Computed values

We ran ωB97M-V//ωB97X-D3(BJ) on the gas-phase dissociative ionization e⁻ + PCl2(hmds) → PCl(hmds)⁺ + Cl + 2 e⁻ (hmds: bis(trimethylsilyl)amido) (remark: not checked against measurements) and found that its minimum energy thermochemically required for the reaction at 0 K is 9.76 eV.

When an O atom (bonded to 1 In and 2 Ga; 2.80 Å from the defect) at interstitial H (charge -1; as H on metal; nearest metals Ga at 1.6 Å, Ga at 2.9 Å, In at 3.4 Å, In at 3.4 Å and Ga at 3.5 Å) in amorphous In-Ga-O with In:Ga = 1:5 is calculated with r2SCAN (remark: such values missed their lab check; a learned potential made the glass; usually not the lowest form at this charge), the ¹⁷O QCC (C_Q) is 5.49 MHz and the ηQ is 0.33.

We ran HSE06 on r²SCAN geometries on a Ga atom (bonded to 6 O; 3.93 Å from the defect) at an O vacancy (charge 0; the missing O was bonded to 3 Ga; nearest metals Ga at 1.6 Å, Ga at 1.8 Å, Ga at 2.1 Å, Ga at 3.1 Å and Ga at 3.3 Å) in amorphous Ga2O3 (remark: such values missed their lab check; a learned potential made the glass) and found that its ⁷¹Ga C_Q is 11.7 MHz.

When the Mn-for-Ti substitution complexed with V_O at a tetragonal BaTiO3 180° DW (wall plane (100)) (defect in charge state 0 at (0.5, 0.5, 0.5) and (0.5, 0.5, 0) of the paraelectric reference cell, a and b held at the SrTiO3 values, areal density one per 65 Å² of wall) is calculated with PBEsol on r²SCAN+rVV10 geometries (remark: not checked against measurements; one structure has almost no gap; the spin state differs between the structures; the defect partly reverses its neighbours), the E_bind (defect–wall, positive when attractive) is 0.047 eV and the energy difference between the two domains (absolute value) is 0.003 eV.

When gaseous CoFCl(tmeda) (name: chlorofluoro(tetramethylethylenediamine)cobalt) is calculated with binary-encounter-Bethe (BEB) theory on Hartree-Fock orbitals with an ωB97M-V threshold (remark: not checked against measurements), the maximum total electron-impact ionization cross section is 25.1 Å² and the electron energy E_max at peak ionization cross section is 87 eV.

When a Ti-on-Ga substitution in zinc blende GaAs (charge 0, spin 1/2, about D2d symmetry, nucleus: Ga with 4 As at 2.45 to 2.46 Å, 4.01 Å from the atom with the most spin, mean of 4 alike) is calculated with PBEsol on HSE06 geometries (remark: a mean over unlike nuclei or directions; another electronic state than HSE06's; the isotropic part lacks core polarization), the isotropic hyperfine parameter a(⁶⁹Ga) is 78.8 MHz and the ⁶⁹Ga anisotropic hyperfine parameter b (A∥ = a + 2b) is 1.13 MHz.

We ran LAK on r²SCAN geometries on a Ga atom (bonded to 5 O; 3.61 Å from the defect) at an O vacancy (charge +2; the missing O was bonded to 2 Ga and 2 Zn; nearest metals Ga at 2.2 Å, Ga at 2.4 Å, Zn at 2.5 Å, Zn at 2.8 Å and Ga at 3.4 Å) in amorphous Ga-Zn oxide (Ga:Zn = 5:1) (remark: such values missed their lab check; a learned potential made the glass) and found that its ⁷¹Ga C_Q is 18.6 MHz.

We ran LAK on r²SCAN geometries on an O atom (neighbours Zn at 1.98 Å (which has 4 O), Zn at 2.02 Å (5 O), In at 2.11 Å (6 O), In at 2.22 Å (6 O); 3.86 Å from the defect) at interstitial H (charge -1; as H on metal; nearest metals In at 1.8 Å, Zn at 1.9 Å, Ga at 2.7 Å, Zn at 2.8 Å and In at 3.6 Å) in amorphous indium gallium zinc oxide with an atomic ratio of In:Ga:Zn = 2:1:2 (remark: such values missed their lab check; a learned potential made the glass; usually not the lowest form at this charge; includes a lasting rearrangement of the glass) and found that its ¹⁷O QCC (C_Q) is 4.64 MHz and its ηQ is 0.47.

When a C atom (bonded to 3 H and C; one of 2 alike) of intact adsorbed ZnEt2 on bare, unpassivated amorphous Al2O3 (0.90 nm⁻² coverage) is calculated with r²SCAN ΔSCF on r²SCAN+rVV10 geometries (remark: not checked against measurements; one small patch, and a learned potential made the glass; at best metastable, as a reacted form is lower; a bond of the surface opens), the shift in C 1s core-electron binding energy from that of C bonded to 3 H and C in gas-phase ZnEt2 is -0.65 eV, the initial-state part of the C 1s shift (relative to C bonded to 3 H and C in gaseous ZnEt2) is 0.45 eV and the screening contribution to the C 1s CLS vs. C bonded to 3 H and C in gas-phase diethylzinc is -1.10 eV.

We ran LAK on r²SCAN geometries on an O atom (bonded to 2 In, 1 Ga and 1 Zn; 3.07 Å from the defect) at an O vacancy (charge +2; the missing O was bonded to 3 In; nearest metals In at 2.3 Å, In at 2.4 Å, In at 2.8 Å, In at 3.6 Å and In at 3.6 Å) in amorphous indium gallium zinc oxide with an atomic ratio of In:Ga:Zn = 4:1:1 (remark: such values missed their lab check; a learned potential made the glass; includes a lasting rearrangement of the glass) and found that its ¹⁷O QCC (C_Q) is -3.48 MHz.

When a V_O–H complex near the Si(001)/Si4O5N2 interface (in the amorphous Si4O5N2, 4.7 Å away from interface 1) is calculated with r2SCAN (remark: one site in one model; the same calculation in HSE06 missed its lab check), the +1/0 trap level above the silicon valence band edge is 0.13 eV.

When the elementary step NH3(ad) → NH2(ad) + H(ad) on acac-modified Mo(110) (ligand density 2.3 nm⁻²) (1.75 nm² cell, acac: acetylacetonate) is calculated with harmonic transition-state theory on optB88-vdW//rev-vdW-DF2 (remark: the same calculation in rev-vdW-DF2 missed its lab check on clean surfaces' barriers; the layer has a lower arrangement that the search missed), the lg(k_fwd/s⁻¹) at 200 °C is 3.4, the lg(k_fwd/s⁻¹) at 300 °C is 5.1 and the lg(k_fwd/s⁻¹) at 400 °C is 6.3.

We ran PBEsol on HSE06 geometries on a vacancy of Ga next to interstitial H in zinc-blende GaP in F-43m (charge 0, spin 1, about C3v symmetry) and found that its net spin magnetization summed over all Ga sites is 0.23 electrons, its net spin magnetization summed over all H sites is 0.03 electrons and its net spin magnetization summed over all P sites is 1.74 electrons.

When an O atom (bonded to 2 In and 1 Ga; 3.21 Å from the defect) at an O vacancy (charge 0; the missing O was bonded to 3 In and 1 Ga; nearest metals Ga at 1.7 Å, In at 1.9 Å, In at 2.4 Å, In at 2.9 Å and In at 3.5 Å) in amorphous indium gallium zinc oxide with an atomic ratio of In:Ga:Zn = 10:1:1 is calculated with HSE06 on r²SCAN geometries (remark: such values missed their lab check; a learned potential made the glass), the ¹⁷O QCC (C_Q) is 5.19 MHz.

We ran HSE06 on r²SCAN geometries on a Ga atom (bonded to 5 O; to 4 O without the defect; 3.55 Å from the defect) at interstitial H (charge -1; as a hydroxyl; nearest metals Ga at 2.4 Å, Ga at 2.5 Å, Ga at 2.6 Å, Ga at 3.0 Å and In at 3.1 Å) in amorphous indium gallium zinc oxide with an atomic ratio of In:Ga:Zn = 1:4:1 (remark: such values missed their lab check; a learned potential made the glass; metals trap two of the electrons, and in HSE06 such forms are almost never as stable as charge +1) and found that its ⁷¹Ga C_Q is 15.3 MHz.

When the ligand transfer F* + CCl4 → Cl* + CFCl3, which hands Cl to a top Hf atom (originally bonded to 6 F) on HfF4(100) (1.52 nm² cell) is calculated with r²SCAN+rVV10 (remark: not checked against measurements), the energy of the lowest-energy bound state located relative to the separated reactants is -0.61 eV and the ΔE_rxn from the most strongly bound state found to the separated products is 0.59 eV.